Simulation summary

| Formula | Space group | Theory | Result |
|---|---|---|---|
| MgAu8In2 | Immm, No. 71 | r²SCAN | resistivity times mean free path along worst axis 13.3 ×10⁻¹⁶ Ω m² |
| Zr6Co5Cu | Immm | r²SCAN | resistivity times mean free path along worst axis 14.8 ×10⁻¹⁶ Ω m²; spin polarisation of current 59 % |